Calculated properties

| formula | symmetry | case | theory | remark | result |
|---|---|---|---|---|---|
| LiBiI₄ | Imma, no. 74 | -0.5% biaxial strain in the (001) plane | DFT (PBE) | doubtful | hole mass (harmonic mean over directions) 1.516 m_e |
| Mg₂SSe | P4̄m2, no. 115 | - | DFT (PBE) | - | lowest optical phonon at the zone centre (negative if imaginary) 103.1 cm⁻¹; mean electronic relative permittivity 4.344; long-wavelength refractive index (mean over directions) 2.084; birefringence (extraordinary less ordinary index) 0.002 |
| KNa₃Ga₆ | I4mm, no. 107 | - | DFT (r2SCAN) | doubtful: the gap is so narrow that the bands may be crossed or inverted | calculated band gap 0.02 eV |
| Hf₃TiB₄ | Cmmm, no. 65 | - | MACE-MPA-0 (machine-learned potential) | - | shear modulus (Hill average) 91.60 GPa; Young's modulus (Hill average) 235.6 GPa; Poisson's ratio (Hill average) 0.286; longitudinal speed of sound in a polycrystal 5.670 km/s; transverse speed of sound in a polycrystal 3.105 km/s; elastic Debye temperature 430.9 K |
| CdZnS2 | R3m | - | PBEsol+U | - | calculated smallest direct gap 1.148 eV |
| Pb3WS6 | Fm-3m | - | PET-OMAD-S (machine-learned potential) | - | volume 25.2 Å³ per atom |
| CrCuInAl | P4mm, no. 99 | - | DFT (LDA) | not the ground state; doubtful: it includes the strain energy of another functional's geometry | formation energy 0.15 eV per atom |
| Ba₂LaSbO₆ | Fm3̄m, no. 225 | - | DFT (PBEsol) | doubtful: it includes the strain energy of another functional's geometry | formation energy -2.73 eV per atom |
| Ti₂AuCuSi₄ | P4̄m2, no. 115 | - | DFT (r2SCAN) | - | density of states within about 0.2 eV of the Fermi level 0.440 states/eV per atom |
| BiRuO₃ | Pm3̄m, no. 221 | - | DFT (PBEsol) | - | magnetic moment 0.18 μB per atom |
| Ga₄N₃Sb | P3m1, no. 156 | at 2 GPa | DFT (LDA) | - | density of states within about 0.2 eV of the Fermi level 0.156 states/eV per atom |
| V₄B₆O₁₅ | R3, no. 146 | - | PBE+U | - | largest spin moment on one atom 1.890 μB |